{"formula": "ordered Hf0.6Zr0.4N", "sg": "No. 12", "case": "Sc substitutional on Zr, substitution level 1/6", "xc": "GGA-PBE", "cell parameter a [angstrom]": 5.582, "b [angstrom]": 3.224, "c-axis length [angstrom]": 13.32, "mean dopant-site bond length (CN = 6) [angstrom]": 2.280, "relative variation of the volume per atom [%]": -0.410}
{"formula": "InGaAlAs3", "sg": "Imm2", "xc": "GGA-PBEsol", "atomic volume [Å³/atom]": 24.5}
{"formula": "Ta6CN2", "sg": "No. 162", "case": "S substitutional on N, substitution level 1/6", "xc": "GGA-PBE", "DOS within ~0.4 eV of E_F [states/eV per atom]": 0.360}
{"formula": "rock-salt AgCl", "sg": "Fm-3m", "case": "(001) surface, 8.4 Å film", "expt.": "AgCl (Fm-3m): ionisation energy = 6 eV (photoemission threshold)", "xc": "GGA-PBE", "VBM depth below vacuum [eV]": 5.61}
{"formula": "MnGaGe", "sg": "P4/nmm", "case": "(100) surface, 7.9 Å film", "xc": "SevenNet-l3i5 (machine-learned potential)", "E_surf [J m-2]": 0.75}
{"formula": "ordered Sn0.125Si0.875", "sg": "No. 215", "case": "Bi substitutional on Si (next to 4 Si), substitution level 1/28", "xc": "r2SCAN+rVV10+SOC", "remark": "doubtful: it includes the strain energy of another functional's geometry", "substitution energy E_sub [eV]": 1.61}
{"formula": "ZrPtSi2", "sg": "No. 31", "xc": "optB88-vdW", "DOS within ~0.4 eV of E_F [states/eV per atom]": 0.348}
{"formula": "FeCo2Se4(001) slab", "sg": "No. 12", "case": "d_slab = 16.1 Å", "xc": "GGA-PBE", "work function [eV]": 4.91}
{"formula": "MgBe3O4(010) slab", "sg": "No. 8", "case": "d_slab = 5.7 Å", "xc": "SevenNet-l3i5 (machine-learned potential)", "E_surf [J m-2]": 0.78}
{"formula": "MgCdSSe", "sg": "No. 156", "case": "neutral missing Mg atom, 36 atoms per supercell, pure elements as reference", "xc": "r2SCAN+rVV10", "remark": "doubtful: it includes the strain energy of another functional's geometry", "formation enthalpy [eV]": 5.91}
{"formula": "Pt4Pd(100) slab", "sg": "No. 12", "case": "d_slab = 4.0 Å", "xc": "GGA-PBEsol", "work function [eV]": 5.73}
{"formula": "RuRh", "sg": "No. 5", "xc": "GGA-PBEsol", "cell parameter a [angstrom]": 8.076, "b [angstrom]": 4.662, "c-axis length [angstrom]": 5.043, "mass per unit volume [g/cm^3]": 12.63, "mean nearest-neighbour (NN) spacing [angstrom]": 2.634, "conventional unit-cell parameter β [degrees]": 122.1}
{"formula": "Hf3S5Se", "sg": "P3m1", "case": "Cl substituting for S (site 1 of 5), 1 in 20", "xc": "r2SCAN+D3(BJ)", "remark": "doubtful", "total spin moment per cell [μB]": 0.140, "largest local magnetic moment (spin contribution) [μB]": 0.024}
{"formula": "Nb", "sg": "Im-3m", "case": "(311) surface, 5.0 Å film", "expt.": "bulk Nb (Im-3m): band gap = 0 eV (a metal, no gap)", "xc": "GGA-PBEsol", "calculated energy band gap [eV]": 0.00}
{"formula": "La3Sn", "sg": "Pm-3m", "case": "Cd substituting for Sn, 1 in 8", "xc": "GGA-PBE", "DOS within ~0.4 eV of E_F [states/eV per atom]": 1.203}
{"formula": "elpasolite Cs2NaYF6", "sg": "No. 225", "case": "Zr substitutional on Y, substitution level 1/4", "xc": "GGA-PBEsol", "calculated largest gap near E_F [eV]": 6.957, "calculated HOMO-LUMO gap [eV]": 0.000}
{"formula": "SnGeSi", "sg": "No. 156", "case": "Bi substitutional on Ge (next to 1 Ge and 3 Sn), substitution level 1/8", "xc": "GGA-PBE", "substitution energy E_sub [eV]": 0.97}
{"formula": "SrCaPBr(110) slab", "sg": "No. 123", "case": "d_slab = 12.3 Å", "xc": "GGA-PBEsol", "E_vac − E_CBM [eV]": 2.88}
{"formula": "Hg2PBr(11-20) slab", "sg": "No. 160", "case": "d_slab = 4.3 Å", "xc": "GGA-PBE", "VBM depth below vacuum [eV]": 5.83}
{"formula": "Na2SO4-V(001) slab", "case": "d_slab = 12.3 Å", "xc": "WC", "VBM depth below vacuum [eV]": 6.85}
{"formula": "Ba3CaF4Cl4", "sg": "No. 107", "case": "neutral missing Cl atom (13-fold site), 24 atoms per supercell", "xc": "r²SCAN", "calculated largest gap near E_F [eV]": 4.479, "calculated HOMO-LUMO gap [eV]": 0.837}
{"formula": "AlIn2GaO6", "sg": "R3", "xc": "PBE+D3(BJ)", "remark": "doubtful: it includes the strain energy of another functional's geometry", "alloy formation enthalpy from the R3 parent compounds AlGa3O6 and AlIn3O6 [meV per atom]": 7.736}
{"formula": "CdPb3S2Se2", "sg": "No. 139", "xc": "r²SCAN", "atomic volume [Å³/atom]": 26.6}
{"formula": "RuPdSi4(11-20) slab", "sg": "No. 166", "case": "d_slab = 8.1 Å", "xc": "GGA-PBE", "work function [eV]": 4.62}